DFT results

compound, symmetry, method, mean distance from Y to its 7 nearest neighbours [Å]
LaY2Sc3O9, Cm, DFT-r2SCAN, 2.346